Benchmark for PbCu(AsO4)(OH) (Pnma)

### Density
| source | value | notes |
|---|---|---|
| r²SCAN | 6.56 g/cm³ | calculated |
| expt. | 6.4 g/cm³ | duftite-α, measured specific gravity, natural mineral |
| expt. | 6.49 g/cm³ | duftite, from lattice constants, X-ray |